| Compound | Case | Method | Shortest bond length from Ba to the ligand's phosphoryl O [Å] | Longest bond length from Ba to the ligand's phosphoryl O [Å] | Shortest bond length from Ba to water [Å] | Longest bond length from Ba to water [Å] |
|---|---|---|---|---|---|---|
| aqueous [Ba(C2H4O7P2)(H2O)4]²⁻ | distorted capped trigonal prismatic, singlet, ligand bound by 3 phosphoryl O, protonated at alcohol O; ligand, in any protonation state: 1-hydroxyethane-1,1-diphosphonate | B3LYP-D4/C-PCM with no outer waters | 2.636 | 2.816 | 2.794 | 2.974 |